Task: estimate the r2SCAN result for Bi2Si2O7 (C2/m, #12).
Answer: energy of formation -2.3 eV per atom

Q: What does r2SCAN+rVV10 give for a neutral native Ca interstitial in CaSnBr4 (C2/m, #12) (36-atom cell)?
A: The largest shift of a host atom is 2.563 Å.

Task: estimate the HISS result for a neutral vacant S site (site 1 of 3) in ordered PdSe0.5S1.5 (P2_1, #4) (24-atom cell).
Answer: calculated widest gap near the Fermi level 1.175 eV and calculated gap between filled and empty levels 1.175 eV

Q: What does PBEsol give for Au3Ag2In2(001) surface (C2/m, #12) (13.2 Å film)?
A: The surface energy is 0.9 J/m².

Task: estimate the r2SCAN result for a neutral vacant Tl site in Na2LiTlCl6 (R3, #146) (40-atom cell, from the pure elements).
Answer: defect formation energy 5.8 eV

Q: What does PBEsol give for S substituting for F in MgTl2MnF6 (Fm-3m) (1 in 18)?
A: The largest spin moment on one atom is 4.327 μB.

Task: estimate the HSE06 result for Mg2Y3In (P-3m1, #164).
Answer: density of states within about 0.2 eV of the Fermi level 0.631 states/eV per atom

Q: What does r2SCAN give for SrPtZn(11-20) surface (P6_3/mmc, #194) (8.7 Å film) (remark: doubtful)?
A: The density of states within about 0.2 eV of the Fermi level is 0.360 states/eV per atom.

Task: estimate the r2SCAN result for a neutral C interstitial in YPd3Al2 (P63/mmc) (36-atom cell, from the pure elements).
Answer: defect formation energy 1.7 eV

Q: What does PBEsol give for a neutral vacant Al site (next to 2 Al, 2 As and 4 P) in ordered AlP0.5As0.5 (C2/m, #12) (32-atom cell) (remark: doubtful)?
A: The density of states within about 0.4 eV of the Fermi level is 0.331 states/eV per atom.

Task: estimate the MACE-MPA-0 (machine-learned potential) result for ordered Ta0.375Nb0.625 (P4/mmm, #123).
Answer: bulk modulus 170 GPa

Q: What does r2SCAN+rVV10 give for IrSF (R3m)?
A: The calculated widest gap near the Fermi level is 1.469 eV and the calculated gap between filled and empty levels is 1.469 eV.

Q: What does HSE06 give for Ba7Sb4O (C2/m)?
A: The calculated smallest direct gap is 1.757 eV.

Q: What does r2SCAN give for PtCuAl (F-43m, #216)?
A: The volume is 16 Å³ per atom.

Task: estimate the PET-MAD-S 1.6 (machine-learned potential) result for ordered Cd0.8Zn0.2S0.8Se0.2(11-20) surface (R3m, #160) (8.2 Å film).
Answer: surface energy 0.4 J/m²

Q: What does PBEsol give for CaAgGe2(010) surface (P2_1/m, #11) (6.4 Å film)?
A: The surface energy is 0.8 J/m².